Computed values

* barium tantalum niobium oxide (Ba$_{7}$Ta$_{2}$Nb$_{4}$O$_{21}$) (R-3m, rhombohedral): r²SCAN net magnetization 0.0 μB/atom
* Ti2Zn2C (R-3m): r²SCAN imaginary part of the interband dielectric function at 3 eV 17, imaginary part of the interband dielectric function at 5 eV 7.4
* Sn3AsTe2 (C2/c): r²SCAN+rVV10 mean Sn Bader volume 24.4 Å3, mean As Bader volume 28.1 Å3, mean Te Bader volume 35.3 Å3
* Ba2PrSbO6 (Fm-3m): r²SCAN average electron effective mass 0.40 m_0
* calcium molybdenum phosphide (CaMo$_{13}$P$_{9}$) (P-6m2, hexagonal): r²SCAN volume-specific absorption cross-section σ$_{abs}$/V of a small sphere in H₂O (400–700 nm) 12 μm²/μm³, volume-specific absorption cross-section σ$_{abs}$/V of a small sphere in H₂O (700–1350 nm) 4.3 μm²/μm³
* YInTeS (R3m, rhombohedral): r²SCAN+rVV10 shifted to the HSE06 gap calculated absorption edge offset above E$_{g}$ 1.23 eV, photon energy hν at the 10 per micron onset of direct absorption 2.63 eV, α$_{dir}$(589 nm) 0.00 per μm, photovoltaic efficiency limit of a 0.5 μm film from direct optical transitions 5.9 %
* C$_{9}$H$_{11}$FN$_{6}$O$_{2}$ (P-1, triclinic): HSE06 calculated smallest direct gap 4.23 eV, calculated fundamental gap including spin–orbit effects 4.23 eV
* Nb$_{4}$GeB$_{2}$P (P-6m2, hexagonal): r²SCAN average volume per atom 15 Å^3/atom
* potassium thallium dysprosium iodide (K$_{2}$TlDyI$_{6}$) (R3, rhombohedral): r²SCAN+rVV10 shifted to the HSE06 gap long-wavelength index of refraction 1.95, optical permittivity ε$_{opt}$ 3.81, refractive index at 589 nm 2.03, long-wavelength Δn 0.014, birefringence Δn at 589 nm 0.014, ν$_{d}$ 16
* Ba$_{2}$MgAg$_{3}$Ga$_{4}$ intermetallic (P-4m2, tetragonal): r²SCAN CIE 1976 lightness 84, CIELAB a* (+ red, − green) -4, b* 13, colour coordinate C* (CIELAB) 14
* Gd3NbO7 (Cmcm): r²SCAN b-axis hole mass m$_{h}$,b 1.2 m_0, hole effective mass along the a axis 1.9 m_0, hole effective mass along the c axis 3.9 m_0
* TiCuZn intermetallic (P-62m, hexagonal): r²SCAN Ti 3d contribution to N(E$_{F}$) in states per eV per Ti atom 0.97, Cu 3d contribution to N(E$_{F}$) in states per eV per Cu atom 0.094, Zn 3d contribution to N(E$_{F}$) in states per eV per Zn atom 0.011